Simulation summary

With PET-OMat-S (machine-learned potential), we obtain for Co2ZrSi6 (space group P-3m1) a volume of 15 A^3/atom.